| Formula | Case | Theory | Remark | Thermochemical reaction threshold ΔE(0 K) [eV] |
|---|---|---|---|---|
| gas-phase ion-pair formation e⁻ + Zr(NEtMe)2 → Zr(NEtMe)⁻ + NEtMe⁺ (rearranged) + e⁻ | - | ωB97M-V//ωB97X-D3(BJ) | not checked against measurements; a ground state's spin is unsure; spin-contaminated | 8.53 |
| gas-phase electron-impact dissociative ionization Y(NH2) + e⁻ → NH2⁺ + Y + 2e⁻ | - | r2SCAN-D4//ωB97X-D3(BJ) | not checked against measurements; an atom's spin-orbit lowering may be too small | 15.00 |
| gas-phase ion-pair dissociation e⁻ + Hf(O)H2 → HfH2⁺ + O⁻ + e⁻ | - | ωB97M-V//ωB97X-D3(BJ) | not checked against measurements | 13.39 |
| the gas-phase dissociative electron attachment e⁻ + HfH2 → HfH⁻ + H | - | r2SCAN-D4//ωB97X-D3(BJ) | not checked against measurements | 2.47 |
| the gas-phase dissociative electron attachment e⁻ + GeH3Br → GeH3⁻ + Br | - | CCSD(T)//ωB97X-D3(BJ) | not checked against measurements | 1.86 |
| dissociative attachment process e + CH2SH → H + HSCH⁻ in the gas phase | parent molecule: sulfanylmethyl radical | r2SCAN-D4//ωB97X-D3(BJ) | not checked against measurements | 3.29 |
| dissociative attachment process e + HfH2F2 → H + HfHF2⁻ in the gas phase | - | PBE0-D3(BJ)//ωB97X-D3(BJ) | not checked against measurements | 2.50 |
| dissociative attachment process e + SnH3I → H + SnH2I⁻ in the gas phase | - | PBE0-D3(BJ)//ωB97X-D3(BJ) | not checked against measurements | 0.35 |